DFT results

When an O atom (bonded to 1 In, 1 Ga and 1 Zn at 1.86 to 2.08 Å) in low-density a-InGaZnO₄ (ρ = 4.75 g/cm³) (quenched sample no. 8, free of defects) is calculated with LAK on r²SCAN geometries (remark: such values missed their lab check; a learned potential made the glass), the electric quadrupole coupling constant C_Q of the O-17 nucleus is 5.58 MHz.

We ran LAK on r²SCAN geometries on an O atom (bonded to 3 In at 2.03 to 2.07 Å) in amorphous In-Ga oxide (In:Ga = 1:1) (defect-free, quenched sample 2) (remark: such values missed their lab check; a learned potential made the glass) and found that its electric quadrupole coupling constant C_Q of the O-17 nucleus is 4.77 MHz.

We ran r2SCAN on an O atom (bonded to 1 Ga and 2 Zn; to 1 Ga and 3 Zn without the defect; 1.61 Å from the defect) at interstitial H (charge +1; as a hydroxyl; nearest metals Zn at 2.2 Å, Zn at 2.4 Å, Zn at 2.5 Å, Ga at 2.5 Å and In at 2.7 Å) in amorphous In-Ga-Zn oxide (In:Ga:Zn = 1:1:2) (remark: such values missed their lab check; a learned potential made the glass) and found that its electric quadrupole coupling constant C_Q of the O-17 nucleus is 4.14 MHz and its EFG asymmetry parameter η is 0.60.

We ran LAK on r²SCAN geometries on an O atom (bonded to 2 In and 1 Ga at 1.86 to 2.27 Å) in a-In–Ga–Zn–O with cation ratio In:Ga:Zn = 2:2:1 (quenched sample no. 6, free of defects) (remark: such values missed their lab check; a learned potential made the glass) and found that its electric quadrupole coupling constant C_Q of the O-17 nucleus is 4.66 MHz.

When an O atom (bonded to 1 In, 1 Ga and 2 Zn; to 1 In, 1 Ga and 1 Zn without the defect; 3.52 Å from the defect) at interstitial H (charge +1; as a hydroxyl; nearest metals Zn at 2.4 Å, In at 2.7 Å, In at 2.7 Å, In at 2.7 Å and Ga at 3.4 Å) in amorphous In-Ga-Zn oxide (In:Ga:Zn = 3:1:2) is calculated with r2SCAN (remark: such values missed their lab check; a learned potential made the glass), the electric quadrupole coupling constant C_Q of the O-17 nucleus is 3.03 MHz and the EFG asymmetry parameter η is 0.58.

When an O atom (bonded to 1 In and 2 Ga; 3.63 Å from the defect) at an O vacancy (charge +2; the missing O was bonded to 3 Ga; nearest metals Ga at 1.9 Å, Ga at 1.9 Å, Ga at 2.4 Å, Zn at 2.7 Å and Zn at 3.1 Å) in a-In–Ga–Zn–O with cation ratio In:Ga:Zn = 1:3:2 is calculated with HSE06 on r²SCAN geometries (remark: such values missed their lab check; a learned potential made the glass), the electric quadrupole coupling constant C_Q of the O-17 nucleus is 4.38 MHz.

When an O atom (bonded to 5 Zn; 3.43 Å from the defect) at interstitial H (charge -1; as H on metal; nearest metals Ga at 1.6 Å, Zn at 2.0 Å, Zn at 2.8 Å, Zn at 2.9 Å and Zn at 3.1 Å) in amorphous Ga-Zn-O with Ga:Zn = 1:5 is calculated with LAK on r²SCAN geometries (remark: such values missed their lab check; a learned potential made the glass; usually not the lowest form at this charge; includes a lasting rearrangement of the glass; the sign means little, as η is near 1), the electric quadrupole coupling constant C_Q of the O-17 nucleus is 1.56 MHz.

When an O atom (bonded to 3 In and 1 Ga at 1.85 to 2.33 Å) in a-In–Ga–Zn–O with cation ratio In:Ga:Zn = 2:1:1 (quenched sample no. 5, free of defects) is calculated with LAK on r²SCAN geometries (remark: such values missed their lab check; a learned potential made the glass), the electric quadrupole coupling constant C_Q of the O-17 nucleus is -3.26 MHz.

When an O atom (bonded to 1 In, 1 Ga and 1 Zn; 3.71 Å from the defect) at interstitial H (charge -1; as H on metal; nearest metals Zn at 1.6 Å, Zn at 1.9 Å, Zn at 2.6 Å, Zn at 2.8 Å and Zn at 2.9 Å) in a-In–Ga–Zn–O with cation ratio In:Ga:Zn = 1:1:4 is calculated with LAK on r²SCAN geometries (remark: such values missed their lab check; a learned potential made the glass; usually not the lowest form at this charge; includes a lasting rearrangement of the glass), the electric quadrupole coupling constant C_Q of the O-17 nucleus is 4.22 MHz.

When an O atom (bonded to 1 In, 1 Ga and 2 Zn; 3.30 Å from the defect) at an O vacancy (charge 0; the missing O was bonded to 3 In and 1 Zn; nearest metals In at 1.8 Å, Zn at 1.8 Å, In at 2.5 Å, In at 3.1 Å and Zn at 3.6 Å) in a-In–Ga–Zn–O with cation ratio In:Ga:Zn = 4:2:3 is calculated with r2SCAN (remark: such values missed their lab check; a learned potential made the glass), the electric quadrupole coupling constant C_Q of the O-17 nucleus is -2.20 MHz and the EFG asymmetry parameter η is 0.77.

We ran LAK on r²SCAN geometries on an O atom (bonded to 1 Ga and 2 Zn at 1.79 to 1.97 Å) (the lower in coupling of 2 such) in a-In–Ga–Zn–O with cation ratio In:Ga:Zn = 1:3:6 (quenched sample no. 2, free of defects) (remark: such values missed their lab check; a learned potential made the glass) and found that its electric quadrupole coupling constant C_Q of the O-17 nucleus is -4.83 MHz.

We ran LAK on r²SCAN geometries on an O atom (neighbours Zn at 1.95 Å (which has 4 O), In at 2.11 Å (5 O), In at 2.15 Å (6 O), In at 2.20 Å (6 O); 2.27 Å from the defect) at an O vacancy holding one H (charge +1; as H on metal; the missing O was bonded to 1 In and 3 Zn; nearest metals Zn at 2.0 Å, Zn at 2.1 Å, Zn at 2.4 Å, In at 2.5 Å and In at 3.0 Å) in a-In–Ga–Zn–O with cation ratio In:Ga:Zn = 3:1:1 (remark: such values missed their lab check; a learned potential made the glass; the sign means little, as η is near 1) and found that its electric quadrupole coupling constant C_Q of the O-17 nucleus is -1.96 MHz and its EFG asymmetry parameter η is 0.92.